Computed values

Q: What does transition-state theory on HSE06-D3(BJ)//r2SCAN+rVV10 with a CCSD(T) cluster correction give for the etch step (*O)3SiF + HF(g) → (*O)2SiF2 + *OH (HF breaking the Si-O back bond, with a neighbouring group of the surface as the proton's relay) on low-cristobalite SiO2(101) with 4.9 NH2 per square nanometre (1.63 nm² surface cell) (remark: r2SCAN+rVV10 missed its lab check on barriers; the surface is metastable, as it has a lower form)?
A: The log10 of the forward rate per vacant site (s⁻¹) from the gas at a reactant partial pressure of 1 Torr and 25 °C is -10.4, the log10 of the forward rate per vacant site (s⁻¹) from the gas at a reactant partial pressure of 1 Torr and 250 °C is -5.0, the log10 of the forward rate per vacant site (s⁻¹) from the gas at a reactant partial pressure of 1 Torr and 600 °C is -2.1, the log base 10 of the per-second reaction rate constant of the adsorbed species at 25 °C is -9.9, the log base 10 of the per-second reaction rate constant of the adsorbed species at 250 °C is -0.4 and the log base 10 of the per-second reaction rate constant of the adsorbed species at 600 °C is 4.6.

Q: What does HSE06 on r2SCAN geometries give for an O atom (bonded to 3 Ga and 1 Zn; to 2 Ga and 1 Zn without the defect; 2.79 Å from the defect) at an O vacancy holding one H (charge -1; as H on metal; the missing O was bonded to 3 Ga; nearest metals Ga at 1.2 Å, Ga at 1.8 Å, Ga at 2.8 Å, Ga at 2.9 Å and Zn at 3.5 Å) in amorphous Ga-Zn mixed oxide with a molar Ga-to-Zn ratio of 2:1 (remark: such values missed their lab check; a learned potential made the glass; metals trap two of the electrons)?
A: The ¹⁷O NMR quadrupolar coupling parameter C_Q is -1.28 MHz.